{"formula": "Sc4Au4Sn3Ge", "sg": "P-43m", "xc": "r²SCAN", "mass per unit volume [g/cm³]": 8.806, "⟨dNN⟩ [Å]": 2.757, "cell parameter a [Å]": 6.410, "mean interatomic distance between tin and its 4 nearest neighbouring atoms [Å]": 2.795, "mean interatomic distance between germanium and its 4 nearest neighbouring atoms [Å]": 2.718}